DFT results

We ran MACE-MPA-0 (machine-learned potential) on TaCoPtAl$_5$ (space group Pmm2) (at the lattice parameters of TaCoNiAl$_5$) and found that its K$_0$ is 197 GPa.

When tin (space group P6$_3$/mmc) is calculated with GFN1-xTB (tight binding), the K$_0$ is 58 GPa. Experiment gives Sn (β, I41/amd) a bulk modulus of 58 GPa.

When Y3IrCuNiAl3 (space group P-62c) is calculated with SevenNet-0 (machine-learned potential), the K$_0$ is 94 GPa.

We ran DFT (r2SCAN) on PdGe$_2$ (space group Cmce) and found that its K$_0$ is 116 GPa.

We ran DFT-PBEsol on BaRh$_3$Pb$_2$ (space group P6/mmm) and found that its K$_0$ is 107 GPa.

We ran PET-MAD-S 1.6 (machine-learned potential) on Hf$_2$Nb$_2$C$_3$ (space group C2/m) and found that its K$_0$ is 194 GPa.

We ran PET-OMat-S (machine-learned potential) on VMoB2 (space group Cc) and found that its K$_0$ is 280 GPa.

We ran r2SCAN+rVV10 on WOF4 (space group C2/c) (on the lattice of ReOF4) and found that its K$_0$ is 23 GPa.

When TaMoNiGa$_5$ (space group Pmm2) is calculated with SevenNet-l3i5 (machine-learned potential), the K$_0$ is 155 GPa.

We ran DFT-PBEsol on CuZnAs (space group P6$_3$mc) and found that its K$_0$ is 81 GPa.

When Mg$_3$Pb$_4$S$_7$ (space group R$\bar{3}$m) is calculated with PET-MAD-S 1.6 (machine-learned potential), the K$_0$ is 64 GPa.

When AlYZn2 (space group Fm-3m) is calculated with DFT-PBEsol, the K$_0$ is 80 GPa.

When CuCd$_2$ScTe$_4$ (space group I$\bar{4}$2m) is calculated with DFT-PBEsol, the K$_0$ is 47 GPa.

When CdMnAu$_2$ (space group Fm$\bar{3}$m) is calculated with DFT (r2SCAN), the K$_0$ is 113 GPa.

We ran SevenNet-l3i5+D3(BJ) (machine-learned potential) on Bi$_4$As$_2$O$_3$ (space group P$\bar{3}$m1) and found that its K$_0$ is 79 GPa.

We ran DFT (r2SCAN) on Nb$_4$Ni$_3$ (space group P6/mmm) and found that its K$_0$ is 206 GPa.